1. clean Ru(0001), tetrakis(dimethylamido)hafnium adsorbed on a full inhibitor layer of benzotriazole (bound by benzotriazole → C6H5N3*; 1.9 per nm²), 1.57 nm² of surface per supercell: transition-state theory on r2SCAN+rVV10 (remark: not checked against measurements; with estimated vibrations) E$_{a}$(molecular desorption, 250 °C) in the Arrhenius rate law 1.49 eV, log₁₀ of the Arrhenius prefactor for desorption of the intact molecule, in s⁻¹, at 250 °C 23.6, log10 of the molecular desorption rate constant in s⁻¹ at 150 °C 5.8, log10 of the molecular desorption rate constant in s⁻¹ at 250 °C 9.3, log10 of the molecular desorption rate constant in s⁻¹ at 350 °C 11.5
2. clean W(110), MoF6 adsorbed on a full inhibitor layer of trimethoxy(propyl)silane (bound by Si(nPr)(OMe)3 → SiC5H13O2* + CH2O* + ½ H2; 2.0 per nm²), less one molecule per cell,, 1.48 nm² of surface per supercell: transition-state theory on r2SCAN+rVV10 (remark: not checked against measurements; the reference layer relaxed to a lower form; with estimated vibrations) E$_{a}$(molecular desorption, 400 °C) in the Arrhenius rate law 4.06 eV, log₁₀ of the Arrhenius prefactor for desorption of the intact molecule, in s⁻¹, at 400 °C 16.6, log10 of the molecular desorption rate constant in s⁻¹ at 250 °C -22.6, log10 of the molecular desorption rate constant in s⁻¹ at 400 °C -13.8, log10 of the molecular desorption rate constant in s⁻¹ at 550 °C -8.3
3. clean TiN(100) surface, bis(ethylcyclopentadienyl)ruthenium adsorbed on a full inhibitor layer of butanal (bound by butanal → C4H7O* + ½ H2; 5.6 per nm²), less one molecule per cell,, 1.78 nm² of surface per supercell: transition-state theory on r2SCAN+rVV10 (remark: not checked against measurements; with estimated vibrations) E$_{a}$(molecular desorption, 250 °C) in the Arrhenius rate law 0.57 eV, log₁₀ of the Arrhenius prefactor for desorption of the intact molecule, in s⁻¹, at 250 °C 18.2, log10 of the molecular desorption rate constant in s⁻¹ at 150 °C 11.4, log10 of the molecular desorption rate constant in s⁻¹ at 250 °C 12.7
4. OH-terminated amorphous SiO$_{2}$ (4.1 OH nm⁻²), bis(ethylbenzene)molybdenum adsorbed, 1.45 nm² of surface per supercell: transition-state theory on HSE06-D3(BJ)//r2SCAN+rVV10 (remark: not checked against measurements; one patch of a glass that a learned potential made; the slab has a lower form) E$_{a}$(molecular desorption, 250 °C) in the Arrhenius rate law 1.18 eV, log10 of the molecular desorption rate constant in s⁻¹ at 150 °C 4.4, log10 of the molecular desorption rate constant in s⁻¹ at 250 °C 7.1, log10 of the molecular desorption rate constant in s⁻¹ at 350 °C 8.9, log10 of the molecular desorption rate constant in s⁻¹ at 450 °C 10.2
5. clean Mo(110), bis(cyclopentadienyl)ruthenium adsorbed, 1.12 nm² of surface per supercell: transition-state theory on optB88-vdW//r2SCAN+rVV10 (remark: not checked against measurements; crowded by its periodic images; the adsorbed molecule has a nearly broken bond) E$_{a}$(molecular desorption, 250 °C) in the Arrhenius rate law 3.61 eV, log10 of the molecular desorption rate constant in s⁻¹ at 150 °C -25.8, log10 of the molecular desorption rate constant in s⁻¹ at 250 °C -17.6, log10 of the molecular desorption rate constant in s⁻¹ at 350 °C -12.0, log10 of the molecular desorption rate constant in s⁻¹ at 450 °C -8.0
6. hydroxylated m-ZrO$_{2}$($\bar{1}$11) with 4.5 × 10¹⁴ bridging OH/cm², MoOF4 adsorbed, 1.33 nm² of surface per supercell: transition-state theory on rev-vdW-DF2//r2SCAN+rVV10 (remark: not checked against measurements; includes a rearrangement of the surface) E$_{a}$(molecular desorption, 250 °C) in the Arrhenius rate law 2.44 eV, log10 of the molecular desorption rate constant in s⁻¹ at 150 °C -10.7, log10 of the molecular desorption rate constant in s⁻¹ at 250 °C -5.2, log10 of the molecular desorption rate constant in s⁻¹ at 350 °C -1.4, log10 of the molecular desorption rate constant in s⁻¹ at 450 °C 1.3
7. amorphous Al2O3 with 7.2 OH per nm², WF6 adsorbed on a full inhibitor layer of aniline (bound by aniline + OH* → C6H6N* + H2O; 4.5 per nm²), less one molecule per cell,, 1.11 nm² cell: transition-state theory on r2SCAN+rVV10 (remark: not checked against measurements; one patch of a glass that a learned potential made; the slab has a lower form; with estimated vibrations) E$_{a}$(molecular desorption, 400 °C) in the Arrhenius rate law 0.80 eV, log₁₀ of the Arrhenius prefactor for desorption of the intact molecule, in s⁻¹, at 400 °C 17.7, log10 of the molecular desorption rate constant in s⁻¹ at 250 °C 10.0, log10 of the molecular desorption rate constant in s⁻¹ at 400 °C 11.7, log10 of the molecular desorption rate constant in s⁻¹ at 550 °C 12.8
8. OH-terminated amorphous TiO$_{2}$ (4.1 OH nm⁻²), H2O adsorbed on a full inhibitor layer of bis(dimethylamino)dimethylsilane (bound by SiMe2(NMe2)2 + H* → SiC4H12N* + C2H7N; 2.0 per nm²), 1.46 nm² of surface per supercell: transition-state theory on optB88-vdW//r2SCAN+rVV10 (remark: r2SCAN+rVV10 missed its lab check on layers' densities and losses; one patch of a glass that a learned potential made) E$_{a}$(molecular desorption, 250 °C) in the Arrhenius rate law 0.56 eV, log10 of the molecular desorption rate constant in s⁻¹ at 150 °C 10.0, log10 of the molecular desorption rate constant in s⁻¹ at 250 °C 11.3, log10 of the molecular desorption rate constant in s⁻¹ at 350 °C 12.2, log10 of the molecular desorption rate constant in s⁻¹ at 450 °C 12.8
9. clean Co(0001), HfCl4 adsorbed on a full inhibitor layer of aniline (bound by aniline → C6H6N* + ½ H2; 2.0 per nm²), 1.47 nm² of surface per supercell: transition-state theory on optB88-vdW//r2SCAN+rVV10 (remark: not checked against measurements; the inhibitors move aside, over an unknown barrier; with estimated vibrations) E$_{a}$(molecular desorption, 250 °C) in the Arrhenius rate law 1.88 eV, log10 of the molecular desorption rate constant in s⁻¹ at 150 °C -4.9, log10 of the molecular desorption rate constant in s⁻¹ at 250 °C -0.6, log10 of the molecular desorption rate constant in s⁻¹ at 350 °C 2.3
10. non-crystalline Si$_{3}$N$_{4}$ with 4.3 surface NH$_{2}$ and 4.3 surface NH per square nanometer, Mo(CO)6 adsorbed on a full inhibitor layer of HCOOH (bound by HCOOH + NH2* → CHO2* + NH3; 4.3 per nm²), 1.16 nm² of surface per supercell: transition-state theory on HSE06-D3(BJ)//r2SCAN+rVV10 (remark: not checked against measurements; one patch of a glass that a learned potential made; the slab has a lower form; with estimated vibrations) E$_{a}$(molecular desorption, 250 °C) in the Arrhenius rate law 0.52 eV, log10 of the molecular desorption rate constant in s⁻¹ at 150 °C 10.2, log10 of the molecular desorption rate constant in s⁻¹ at 250 °C 11.4, log10 of the molecular desorption rate constant in s⁻¹ at 350 °C 12.2
11. amorphous Ta2O5 with 4.7 OH per nm², tricarbonyl(cycloheptatriene)molybdenum adsorbed, 1.27 nm² cell: transition-state theory on r2SCAN+rVV10 (remark: not checked against measurements; one patch of a glass that a learned potential made; the slab has a lower form) E$_{a}$(molecular desorption, 250 °C) in the Arrhenius rate law 1.30 eV, log₁₀ of the Arrhenius prefactor for desorption of the intact molecule, in s⁻¹, at 250 °C 18.8, log10 of the molecular desorption rate constant in s⁻¹ at 150 °C 3.2, log10 of the molecular desorption rate constant in s⁻¹ at 250 °C 6.2, log10 of the molecular desorption rate constant in s⁻¹ at 350 °C 8.2, log10 of the molecular desorption rate constant in s⁻¹ at 450 °C 9.6
12. OH-terminated amorphous HfO$_{2}$ (6.7 OH nm⁻²), bis(ethylcyclopentadienyl)ruthenium adsorbed on a full inhibitor layer of aniline (bound by aniline + OH* → C6H6N* + H2O; 4.2 per nm²), 1.19 nm² of surface per supercell: transition-state theory on rev-vdW-DF2//r2SCAN+rVV10 (remark: not checked against measurements; one patch of a glass that a learned potential made; with estimated vibrations) E$_{a}$(molecular desorption, 250 °C) in the Arrhenius rate law 0.57 eV, log10 of the molecular desorption rate constant in s⁻¹ at 150 °C 11.4, log10 of the molecular desorption rate constant in s⁻¹ at 250 °C 12.8
13. clean Cu(111), tetraisopropoxohafnium adsorbed, 1.48 nm² of surface per supercell: transition-state theory on rev-vdW-DF2//r2SCAN+rVV10 (remark: this method missed its lab check on desorption) E$_{a}$(molecular desorption, 250 °C) in the Arrhenius rate law 1.36 eV, log10 of the molecular desorption rate constant in s⁻¹ at 150 °C 3.6, log10 of the molecular desorption rate constant in s⁻¹ at 250 °C 6.7, log10 of the molecular desorption rate constant in s⁻¹ at 350 °C 8.8, log10 of the molecular desorption rate constant in s⁻¹ at 450 °C 10.2
14. Cu$_{2}$O(100) surface bearing 5.6 bridging OH groups per nm², representing the native oxide of copper, MoCl5 adsorbed on a full inhibitor layer of acetic acid (bound by AcOH + OH* → C2H3O2* + H2O; 5.6 per nm²), 1.43 nm² of surface per supercell: transition-state theory on optB88-vdW//r2SCAN+rVV10 (remark: not checked against measurements; its electronic state is in doubt; with estimated vibrations) E$_{a}$(molecular desorption, 400 °C) in the Arrhenius rate law 0.87 eV, log10 of the molecular desorption rate constant in s⁻¹ at 250 °C 8.3, log10 of the molecular desorption rate constant in s⁻¹ at 400 °C 10.2, log10 of the molecular desorption rate constant in s⁻¹ at 550 °C 11.4
15. amorphous WO$_{3}$, OH coverage 4.1 nm⁻² (native WOx model), tricarbonyl(trimethylenemethane)ruthenium adsorbed, 1.46 nm² of surface per supercell: transition-state theory on rev-vdW-DF2//r2SCAN+rVV10 (remark: not checked against measurements; one patch of a glass that a learned potential made) E$_{a}$(molecular desorption, 250 °C) in the Arrhenius rate law 0.47 eV, log10 of the molecular desorption rate constant in s⁻¹ at 150 °C 11.5, log10 of the molecular desorption rate constant in s⁻¹ at 250 °C 12.6